{"formula": "clean Mo(110)", "case": "surface Mo atom (bonded to 10 Mo, and to O and S of the adsorbate; 0.1 Å above the adsorbate-free surface's top heavy atom) beside reacted MeSO3H (split into CH3OS (on Mo), O (on Mo) and OH (on Mo)), coverage 0.89 per nm²", "xc": "r²SCAN+rVV10", "remark": "other products may be lower", "shortest Mo–Mo bond length [Å]": 2.67, "upper end of the Mo–Mo bond-length range [Å]": 3.22, "surface–adsorbate Mo–O bond length [Å]": 2.13, "surface–adsorbate Mo–S bond length [Å]": 2.40}